DFT results

At the MS1 level, hcp Ar [P63/mmc] (at 4 GPa) shows a direction-averaged hole mass m_h (harmonic mean) of 1.961 m_0.
At the TASK level, rhombohedral SrBiFeZrO6 [R3, No. 146] (remark: not the ground state; doubtful) shows a direction-averaged hole mass m_h (harmonic mean) of 1.550 m_0.
According to DFT (PBEsol), rhombohedral ordered BaS0.25Se0.75 [R-3m, No. 166] has a direction-averaged hole mass m_h (harmonic mean) of 0.490 m_0, a VRH shear modulus G of 23.47 GPa, an isotropic Young's modulus in the Voigt–Reuss–Hill (VRH) scheme of 59.29 GPa, an elastic constant C11 of 71.17 GPa and an elastic constant C12 of 23.01 GPa.
According to DFT-LDA, monoclinic C8H18N2Te4 [C2/m, No. 12] (under an applied pressure of 0.5 GPa) has a direction-averaged hole mass m_h (harmonic mean) of 2.401 m_0.
At the r2SCAN+D3(BJ) level, N [C2/m] (at 1 GPa) (remark: doubtful) shows a direction-averaged hole mass m_h (harmonic mean) of 3.869 m_0.
At the DFT (PBEsol) level, trigonal Sr3Al3Si2SbO14 [P321, No. 150] (remark: doubtful) shows a direction-averaged hole mass m_h (harmonic mean) of 4.567 m_0.
According to LAK, double perovskite strontium aluminum niobate (remark: doubtful) has a direction-averaged hole mass m_h (harmonic mean) of 1.179 m_0.
At the GLLB-SC level, rhombohedral CB4Cl6O [R3m, No. 160] (remark: doubtful) shows a direction-averaged hole mass m_h (harmonic mean) of 5.314 m_0.